Crystal, Symmetry, System, measured, Functional, Remark, Result
As₂GaInMg₄N₈, Pm, -, -, MACE-MPA-0 (machine-learned potential), -, mean atomic volume 12.7 A^3/atom
Hf₂S₂Se₄Zr, P3m1, -, -, r²SCAN+D3(BJ)+SOC, -, E_form -1.66 eV atom⁻¹
Au₂HfMg, Fm3̄m, -, -, PET-OMAD-S (machine-learned potential), -, mean atomic volume 18.0 A^3/atom
Au₂CoS₄Sn, I4̄2m, -, -, HSE, -, mean atomic volume 21.3 A^3/atom
CsCuTe, P6̄m2, -, -, GGA-PBEsol, -, E_form -0.56 eV atom⁻¹
CNH₆F, R3m, -, -, r²SCAN+D3(BJ), -, lowest zone-centre optic mode frequency (negative when imaginary) 117.8 cm-1
NbO₄Tl₃, Imm2, -, -, MACE-MPA-0 (machine-learned potential), -, E_form -1.67 eV atom⁻¹
GeHfNi, Pnma, -, -, rSCAN, doubtful: it includes the strain energy of another functional's geometry, E_form -0.78 eV atom⁻¹
AlGa₄P₆Sc, P3m1, -, -, r²SCAN+SOC, -, E_form -0.64 eV atom⁻¹
MoNbW, Imma, -, -, r²SCAN, -, calculated band gap 0.00 eV
Ba₂CdO₆Zn₃, C2, -, -, evGW0@r²SCAN, -, calculated band gap 2.81 eV
AgAuPd₂Sc₂, Amm2, -, -, rev-vdW-DF2, -, DOS within ~0.2 eV of E_F 0.606 states/eV per atom
O₉Sr₃W₂, R3̄m, -, -, SOGGA, -, average electron effective mass 0.71 m_e
Ba₂PtSe, R3̄m, -, -, HSE, -, calculated band gap 2.09 eV
FrScSe₂, P6₃/mmc, -, -, r²SCAN, without LO-TO splitting, highest Γ-point phonon frequency 283 cm-1
AgSe₄Sr₂Y, P2/m, -, -, SevenNet-l3i5 (machine-learned potential), -, E_form -1.59 eV atom⁻¹
Ni2As2O7, C2/m, at 15 GPa, -, mBJ, -, maximum local spin moment 1.821 Bohr magnetons
PoS2, P-1, -, -, HSE06+D3(BJ), -, mean atomic volume 25.0 A^3/atom
Hg₄Se₅Zn, R3m, -, -, GGA-PBEsol, -, E_form -0.27 eV atom⁻¹
Lu₂Rh₂Sb, Immm, -, -, r²SCAN, -, mean atomic volume 20.1 A^3/atom
CdCu₂GeSe₂Te₂, Fmm2, -, -, r²SCAN, -, a-axis lattice constant 8.446 angstrom; cell length b 8.491 angstrom; lattice parameter c 11.52 angstrom; ρ 5.832 g/cc; mean nearest-neighbour distance 2.499 angstrom; mean bond length at the Se site for 4-fold coordination 2.503 angstrom
SrCaNI, P63mc, -, -, GGA-PBEsol, -, mean atomic volume 24.1 A^3/atom
Ga₂SSi, I4̄2d, uniaxial strain ε = -1% along [100], -, r²SCAN, -, static dielectric constant κ 13.9
BaHgS₂, R3̄m, -, -, HSE, -, calculated band gap 3.37 eV
monoclinic aluminum orthoniobate, -, -, "static permittivity = 12 (ceramic, microwave frequency)", r²SCAN, -, static dielectric constant κ 12.4
AlCu₂Ni, P4/mmm, -, -, optB86b-vdW, -, mean atomic volume 11.8 A^3/atom
ScZn₃, Fm3̄m, -, -, r²SCAN, -, mean atomic volume 15.6 A^3/atom
BiSb3S4Se2, Cm, -, -, rVV10, -, compression modulus 35 GPa
AgAu₃Cu₂, C2/m, -, -, PET-MAD-S 1.6 (machine-learned potential), -, G_H 29.17 GPa; Hill-averaged Young's modulus 80.99 GPa; largest normal-mode wavenumber at the simulation cell's Brillouin-zone center 179.3 cm-1; polycrystalline Poisson's ratio ν (Hill average) 0.388; longitudinal wave speed c_L in a polycrystal 3.310 km s⁻¹; transverse elastic wave velocity in the polycrystal 1.414 km s⁻¹
Ge₃Sn, P4̄m2, (001) plane strained biaxially by -0.5%, -, r²SCAN, -, mean atomic volume 25.6 A^3/atom
AISe, R3̄m, (112̄0) plane strained biaxially by -0.75%, -, HSE, -, strain energy 0.835 meV atom⁻¹; average of the two in-plane principal stresses (tension taken as positive) -0.783 GPa
AlAs₃Ga₂, P3̄m1, lattice fixed to that of In₂AlAs₃, -, r²SCAN, -, mean nearest-neighbour distance 2.744 angstrom; mean Ga-site bond distance (CN = 6) 2.799 angstrom